Calculations on Si-doped Σ11 (332)[1-10] symmetric tilt grain boundary in bcc Mo (replacing molybdenum 2.5 Å from the grain-boundary plane, one solute atom for every 0.93 nm²) with r²SCAN (remark: this method missed its lab check) yield a solute binding energy relative to a substitutional site in bulk Mo, negative if bound of -0.06 eV.